First-principles data

At the LDA level, ordered Ta$_{1.5}$Nb$_{2.5}$Pt (Amm2, #38) (remark: doubtful: it includes the strain energy of another functional's geometry) shows a Ta$_{4}$Pt–Nb$_{4}$Pt mixing energy (Fmmm endmembers as reference) of 1.435 meV per atom.